r2SCAN+rVV10 predicts that the band of the antisymmetric N-H stretch of weakly hydrogen-bonded NH2 bonded to N (one mode per cell) at the reacting site after the step O-MoCl4* + N2H4 → O-MoCl3(NHNH2)* + HCl (earlier: MoCl5 binds at O-H and loses Cl as HCl) on α-cristobalite SiO2(101) with a single-silanol density of 4.9 nm⁻² (in-plane cell area of 1.6 nm²) (remark: the product may have lower forms) has an avg. bond length (stretching bonds) of 1.012 Å, a Cartesian force constant of the bonded pair projected onto the bond axis of 41.9 eV/Å² and a hydrogen-bonding distance r(H···O) of 2.39 Å.
harmonic transition-state theory on optB88-vdW//rev-vdW-DF2 predicts that the elementary step MoO2Cl2* → MoOCl2* + O* on B-covered Mo(321) with 16.2 preadsorbed B atoms per nm² (in-plane cell area 1.11 nm²) (remark: the same calculation in rev-vdW-DF2 missed its lab check on clean surfaces' barriers; the search may have missed a lower arrangement of the layer; may be too fast, as any rise to the separated fragments isn't counted) has a log10 γ at 300 °C, γ = reaction probability per gas-surface collision of 0.0.
HSE06 ΔSCF on r2SCAN geometries gives the Sc vacancy next to H in an interstitial position in cubic Sc2O3 (Ia-3, no. 206) (charge 0, on the Sc site with 6 O at 2.08 to 2.16 Å, atom: O with 1 O at 1.51 Å and 3 Sc at 2.17 to 2.31 Å, 4.3 Å from the defect) (remark: such values missed their lab check) a binding-energy shift of the O 1s photoemission peak from its position in the defect-free material of 3.06 eV.
r2SCAN+rVV10 on rescaled rev-vdW-DF2 geometries predicts that subsurface interstitial N under the Al-terminated NiAl(100) surface (the most weakly bound atom of an adsorbed layer of 4.5 N atoms/nm² (3 per cell), with the others left on the surface, most stable site up to 2.15 Å deep) (remark: the same calculation in rev-vdW-DF2 missed its lab check on pure metals) has an E_rel with respect to N_ads of 2.09 eV.
r2SCAN+rVV10 predicts that SiH2Cl2 on clean F-43m ZnS(110) (non-dissociative adsorption, θ = 0.82 nm⁻²) (remark: this method missed its lab check) has an E_slab+ads − E_slab − E_ads,free of -0.62 eV.
r2SCAN molecular dynamics predicts that the recoil ejection of Hf from the surface of reconstruction of clean monoclinic HfO2(001) in which 2 F were then put in place of O at 0.9 per nm² (kick along the outward normal to the Hf atom, which has 5 Hf-O and 1 Hf-F bonds to the surface and lies 1.20 Å below the highest atom, 1.06 nm² cell at 0 K, one trajectory after a recoil of 18.36 eV, the departing fragment being the kicked atoms with any ligands that hung on them, less any that have broken away) has a vertical rise of the escaping fragment at 13.32 fs of 0.58 Å, a vertical rise of the escaping fragment at 24.37 fs of 1.03 Å, a vertical rise of the escaping fragment at 38.99 fs of 1.56 Å, a vertical rise of the escaping fragment at 52.48 fs of 2.01 Å, a vertical rise of the escaping fragment at 70.02 fs of 2.54 Å and a vertical rise of the escaping fragment at 89.62 fs of 3.02 Å.
LDA on r2SCAN+rVV10 geometries predicts that Zr on the Al site at the 180° domain boundary on the (21-30) plane in wurtzite AlN (IDB* structure, kink-kink separation 2.5 cells, kink-mediated wall motion using the existing kinks, defect charge state q = +1, areal density 1/(123 Å²) on the wall) (remark: not checked against measurements; uncorrected for its images' field, which can attract the wall) has a defect binding energy at the domain wall, where positive values favor binding of 0.094 eV and an absolute value of the defect energy difference between the two domains of 0.000 eV.
hybrid DFT (HSE06) gives a Ba-for-Hf substitution in hafnium zirconium oxide HfZrO4 (P21, no. 4) (ordered phase of the alloy) (remark: this charge state isn't settled) a d_min(Ba–O), q = -2 of 2.31 Å and a Ba displacement from the ideal lattice site, charge state -2 of 0.17 Å.
r2SCAN-D4//ωB97X-D3(BJ) predicts that the reactant complex of the gas-phase oxidative addition Rh(acac)(CO) + HF → RhH(acac)F(CO) (singlet; acac: acetylacetonate) (remark: not checked against measurements) has a relative enthalpy at 298 K (vs. separated reactants) of -66.3 kJ/mol.
DFT (r2SCAN) gives an O atom (bonded to 4 In; 3.71 Å from the defect) at an O vacancy (charge +2; the missing O was bonded to 2 In and 1 Ga; nearest metals Ga at 1.9 Å, In at 2.5 Å, In at 2.8 Å, In at 3.2 Å and In at 3.6 Å) in amorphous ternary oxide containing indium and gallium in a mole ratio of 2 to 1 (remark: not checked against measurements; a learned potential made the glass; includes a lasting rearrangement of the glass; without the cell's charged background, about 0.2 eV higher per unit of positive charge; with the core hole its sign may differ) an O 1s binding energy shift in the initial-state approximation, relative to the O mean in the pristine film of -0.53 eV and an O 1s binding energy shift in the initial-state approximation, relative to the same atom without the defect of -0.12 eV.
r2SCAN on HSE06 geometries gives a substitutional Cl atom in diamond cubic Si (Fd-3m, no. 227) (charge 0, spin 1/2, about C1 symmetry, nucleus: Si with 4 Si at 2.35 to 2.36 Å, 6.81 Å from the atom with the most spin) (remark: may be spin-contaminated) a local spin population from Voronoi analysis of -0.027 electrons.
r2SCAN+rVV10 gives a substrate-free ZrO2 film 6 cation layers thick, cut parallel to the (101) plane of the tetragonal P42/nmc crystal (indices referred to a 3.6 × 3.6 × 5.2 Å cell, clean surfaces, 2 Dy substituting for Zr and 1 O vacancy per 45 Å² surface cell, dopants in the second cation layer from the surface) (remark: not checked against measurements) an E_sol per Dy (bixbyite Dy2O3 → monoclinic ZrO2) of -0.570 eV per Dy and a ΔE_vac(doped) − ΔE_vac(undoped) with ΔE_vac taken as dopant-side face minus far face of -1.02 eV.
harmonic transition-state theory on RPBE//rev-vdW-DF2 predicts that CHNC(CH3)NCH(a) → CHNC(CH3)NC(a) + H(a) on RuAl(110)-Al/Ru has a log10 of the forward rate constant in s⁻¹ at 200 °C of 12.5, a log10 of the forward rate constant in s⁻¹ at 300 °C of 12.6, a log10 of the forward rate constant in s⁻¹ at 400 °C of 12.7 and a log10 of the reverse rate constant in s⁻¹ at 300 °C, per site at unit coverages of 4.6.
ωB97M-V//r2SCAN+rVV10 predicts that the etch reaction GaF3(s) + N2H4(g) → GaF3(N2H4)(g) of bulk GaF3 crystal (R-3c) (remark: only r2SCAN+rVV10 has a lab check's verdict) has an overall ΔE per removed atom of 1.05 eV.
rev-vdW-DF2 gives CH2CHCHC on the (101) face of Al/Cu-terminated θ-CuAl2 (remark: the surface itself rearranges) a total net Bader charge summed over the adsorbate atoms of -2.61 e, a ΔΦ (after minus before adsorption) at one adsorbate per 1.41 nm² of -0.22 eV and a top harmonic vibrational frequency of the adsorbed species of 3012 cm-1.
optB88-vdW//rev-vdW-DF2 gives the reaction RhH(CO)4* + H* → Rh(CO)4* + H2* on Rh(111) precovered with 9.9 H per nm² (in-plane cell area 1.01 nm²) (remark: the same calculation in rev-vdW-DF2 missed its lab check on clean surfaces' barriers; an adsorbed state may be short-lived; it may split as it lands; the path may rise further; only an estimate, as no saddle converged) an E_act vs. separately adsorbed reactants of 0.59 eV.